A15 V₃Ge (space group Pm-3n, No. 223)
functional: AM05
lowest optical phonon at the zone centre (negative if imaginary): 145.6 cm⁻¹

cubic CsPN₂ (space group Fd-3m, No. 227)
functional: GAM
lowest optical phonon at the zone centre (negative if imaginary): 148.6 cm⁻¹

WSn2SSe5 (space group P3m1)
functional: r2SCAN+rVV10
lowest optical phonon at the zone centre (negative if imaginary): 19.28 cm⁻¹

Nb2Co (space group I4/mcm)
functional: HSE03
lowest optical phonon at the zone centre (negative if imaginary): 131.8 cm⁻¹

Cd5S3Te2 (space group I-4m2)
functional: PBEsol
lowest optical phonon at the zone centre (negative if imaginary): 27.07 cm⁻¹

cubic HfNb₂O₇ (space group Pa-3, No. 205)
functional: PBEsol
lowest optical phonon at the zone centre (negative if imaginary): 46.38 cm⁻¹
mean electronic relative permittivity: 3.499
long-wavelength refractive index (mean over directions): 1.871
birefringence (extraordinary less ordinary index): 0.000

VFeP (space group P63/mmc)
functional: PBEsol
lowest optical phonon at the zone centre (negative if imaginary): -130.7 cm⁻¹

full-Heusler HfCo₂Ga, ε_[111] = -2%, uniaxial
functional: r2SCAN
lowest optical phonon at the zone centre (negative if imaginary): 189.5 cm⁻¹

tetragonal Au₂ZnAsS₄ (space group I-42m, No. 121)
functional: PBEsol
lowest optical phonon at the zone centre (negative if imaginary): -32.48 cm⁻¹

hexagonal LaCuTe (space group P-6m2, No. 187), at the lattice parameters of LaPdTe
functional: PET-OMat-S (machine-learned potential)
lowest optical phonon at the zone centre (negative if imaginary): -55.36 cm⁻¹

monoclinic SrSnSb₂O₈ (space group C2/m, No. 12)
functional: PBEsol
lowest optical phonon at the zone centre (negative if imaginary): -52.14 cm⁻¹
mean electronic relative permittivity: 3.951
long-wavelength refractive index (mean over directions): 1.988

tetragonal Ga₃BP₄ (space group P-4m2, No. 115), (001) plane strained biaxially by +0.75%
functional: HSE06
lowest optical phonon at the zone centre (negative if imaginary): 95.12 cm⁻¹